Calculated properties

amorphous InGaZnO4 (cooled at 270 K/ps) by DFT-r2SCAN (remark: a learned potential made the glass) -> mean bond length between In and O 2.177 Å, mean bond length between Ga and O 1.888 Å, mean bond length between Zn and O 2.009 Å, average coordination number around In atoms 5.46, average coordination number around Ga atoms 4.31, average coordination number around Zn atoms 4.17